DFT results

Formula, Space group, System, Theory, Remark, Result
Cs2PtHg, Cmcm, -, r2SCAN, -, atomic volume 36.7 Å³ per atom
Sr3BiO5, Cc, -, r2SCAN, -, net magnetization 0.00 μB per atom
ZrRuO4, P21212, -, r2SCAN, -, atomic volume 11.6 Å³ per atom
FeRhO2(SO4), P-1, -, r²SCAN+U+rVV10, the magnetic order is undecided, highest magnetic moment on any atom 3.80 μ_B; saturation magnetisation μ_0M_s 0.01 T; unsigned degree of spin polarisation at E_F 27 %; E(lowest non-FM order) − E(FM) -9 meV per magnetic atom
Mg2NbN3, C2/c, -, the RPA on formation and cohesion (on r²SCAN's orbitals), -, E_f (RPA) -1.12 eV/atom; RPA cohesive energy 5.12 eV/atom
Fe6Co2Al, R-3, "double counting: fixed, bands: r2scan, kelvin: 600", r²SCAN+DMFT at 600 K with a fixed double counting, -, share of the density of states projected onto magnetic ions at the poorer gap edge in dynamical mean-field theory (0 if there is no gap or a wide band sets it) 0.00 %; mean long-time local moment on iron in dynamical mean-field theory 1.80 μ_B
Co3Ge, Fm-3m, -, r2SCAN, -, atomic volume 11.3 Å³ per atom
FeZrO4, P21/c, -, r²SCAN+U, -, net magnetization 0.00 μB per atom
CaSi2Sb, P21, -, r2SCAN, -, E_f -0.25 eV/atom
CuPt3CrS5, P3m1, -, r²SCAN+rVV10, -, D_calc 8.23 g/cm3; energy relative to competing phases 292 meV atom⁻¹; cohesive energy per atom 4.50 eV/atom; density of states at the Fermi level 0.62 per eV per atom
Ca2NiRh5B2, P4/mbm, (101) surface, PBEsol, -, γ_surf 1.85 J m⁻²
Cu2GaBS4, I-42m, -, derived from AFQMC on cohesion (with the RPA's size correction), -, electron correlation contribution to the cohesive energy 1.87 eV/atom
La3ZrN4, C2/c, -, r2SCAN, -, D_calc 7.08 g/cm3; energy relative to competing phases 20 meV atom⁻¹; cohesive energy per atom 6.20 eV/atom; density of states at the Fermi level 0.20 per eV per atom
Cs3Cd2VS6, C2/c, -, HSE06, -, calculated band gap 1.98 eV
CoZr3S6, Cm, -, r2SCAN, the magnetic order is undecided, highest magnetic moment on any atom 1.41 μ_B; saturation magnetisation μ_0M_s 0.06 T
Mn5Be3Si7, Fmm2, -, r2SCAN, -, calculated band gap 0.00 eV
SrSc2IrO6, P1, -, r2SCAN, the magnetic order is undecided, highest magnetic moment on any atom 0.76 μ_B; saturation magnetisation μ_0M_s 0.00 T; unsigned degree of spin polarisation at E_F 0.00 %; E(lowest non-FM order) − E(FM) -3 meV per magnetic atom
Os5Ir2B7, P-6m2, -, "r²SCAN, harmonic", -, "r2SCAN frequency of the lowest optical mode at Γ (negative values denote imaginary frequencies) 56 cm^-1; highest optical phonon frequency at the Gamma point calculated with r2SCAN without LO/TO splitting 719 cm^-1; lowest wavenumber of the cell-doubling phonons calculated with r2SCAN (negative if imaginary) 29 cm^-1; softest unstable phonon frequency calculated with the r2SCAN functional (negative, or 0 if there is none) 0 cm^-1; maximum phonon frequency (r2SCAN) 724 cm^-1; average phonon frequency (r2SCAN) 374 cm^-1"
CoScO3 perovskite, -, -, r2SCAN, -, net magnetization 0.00 μB per atom
CdBeO2, Pbca, -, r2SCAN, -, calculated band gap 1.60 eV
Ba(O2)3, C2/c, -, r2SCAN, -, atomic volume 16.3 Å³ per atom
V3Tc3MnRu, R-3m, -, r2SCAN, -, B_0 254 GPa
NaAl(CO3)2, R-3, -, HSE06, -, calculated band gap 6.85 eV
Zn3CoTe5, P21/c, -, r²SCAN+rVV10, -, atomic volume 26.8 Å³ per atom
Al2Te3, P21/m, -, r²SCAN+rVV10, -, net magnetization 0.00 μB per atom
Sc7N, P63/mmc, -, r2SCAN, -, D_calc 3.18 g/cm3; energy relative to competing phases 23 meV atom⁻¹; cohesive energy per atom 4.65 eV/atom; density of states at the Fermi level 0.64 per eV per atom
h-MnInO3, P63cm, -, r²SCAN+U, -, atomic volume 11.6 Å³ per atom
Nb3Ge5, I-42m, -, "PET-MAD, harmonic, on a structure that the potential relaxed and DFT didn't", -, "minimum optical mode frequency at Γ from a machine-learning force field (MLFF, imaginary modes negative) 89 cm^-1; highest zone-centre mode wavenumber from an ML force field neglecting LO/TO splitting 296 cm^-1; lowest phonon frequency at cell-doubling wavevectors from a machine-learning potential (negative if imaginary) 50 cm^-1; largest imaginary phonon frequency from a machine-learning potential (given as negative, 0 if none) 0 cm^-1; maximum phonon frequency (machine-learning potential) 297 cm^-1; MLIP-predicted mean phonon wavenumber 185 cm^-1"
zircon-type ScAsO4, I41/amd, -, r2SCAN, -, D_calc 4.41 g/cm3; energy relative to competing phases -117 meV atom⁻¹; cohesive energy per atom 5.51 eV/atom
LiCuTe, F-43m, -, r²SCAN+rVV10, -, D_calc 5.55 g/cm3; energy relative to competing phases 84 meV atom⁻¹; cohesive energy per atom 3.28 eV/atom
cubic Cs3Sb, -, (110) surface, r²SCAN+rVV10, -, γ_surf 0.29 J m⁻²
Ru2WO7, P21/c, -, r²SCAN+rVV10, -, calculated band gap 0.07 eV